With r2SCAN, we obtain for AgCu2Ge (space group Pm) (-4.5% uniaxial strain parallel to [010]) a volume per atom of 14.3 Å3/atom.
Calculations on Zr2SeTe3 (space group P3m1) with PBE+D3(BJ) yield a volume per atom of 28.1 Å3/atom.
Calculations on Y3Sc4N7 (space group R-3m) (R-3m atomic arrangement with 43% mixed pairs) with PBE yield a volume per atom of 12.9 Å3/atom.
With PBE, we obtain for Ca2CdZnSe4 (space group P4/mmm) a volume per atom of 24.4 Å3/atom.
Calculations on Pb2Si3C3Sn2 (space group R3m) with LDA yield a volume per atom of 17.7 Å3/atom.
With PBE, we obtain for Li2ZnSnS4 (space group I-42m) a volume per atom of 21.6 Å3/atom.
With PET-OMat-S (machine-learned potential), we obtain for BaPbZr2O6 (space group P4/mmm) (+1.5% uniaxial strain along [110]) a volume per atom of 15.0 Å3/atom.
Calculations on Ti2PtPdSi4 (space group Pm) (at 5 GPa) with MACE-MPA-0 (machine-learned potential) yield a volume per atom of 14.1 Å3/atom.